Simulation summary

LaCa (P-3m1) | HSE06 | heat of formation 0.03 eV atom⁻¹
SnTaSe₂ (P-6m2) | r2SCAN | volume 23.7 Å^3/atom
Ti₃Se (R-3c) | optB88-vdW | density of electronic states g(E) within roughly 0.2 eV on either side of the Fermi level 1.359 states/eV per atom
PtMo (P4/mmm) | PET-OMAD-S (machine-learned potential) | bulk elastic modulus 284 GPa
CoAgSn4 (P4/mmm), on the lattice of CoCuSn4 | HSE03 | lowest ω_opt(Γ) (< 0 if imaginary) 74.67 cm^-1
YBiO4 (I41/amd) | PBEsol (remark: doubtful) | reciprocal of the direction-averaged inverse hole effective mass 1.552 m0
hexagonal Sb₂Te (P-3m1), -1.6% strain applied along the [1-100] axis | rVV10 | density of electronic states g(E) within roughly 0.2 eV on either side of the Fermi level 0.068 states/eV per atom | strain-induced change in total energy 1.318 meV atom⁻¹ | longitudinal stress in uniaxial tension (+) or compression (−) -0.724 GPa
GeIBr₂ (C2/m), under 6 GPa | HSE06+D3 (remark: without LO-TO splitting) | highest Γ-point phonon frequency 342 cm^-1
Cd₂Si₂P₃As (C2) | PBEsol (remark: doubtful) | ε∞ (isotropic average) 11.63 | directionally averaged long-wavelength refractive index 3.411
Pd5Pt (P4/mmm) | EAM (force field) | volume 14.7 Å^3/atom
Cs2NaInBr4 (P2/m) | PBEsol | transverse acoustic velocity vT in polycrystalline form 1.280 km s⁻¹ | Debye temperature from elastic constants 127.1 K
CsRbK2Au2Sb2 (Pm), -0.5% biaxial strain in the (001) plane | PBEsol | volume 35.7 Å^3/atom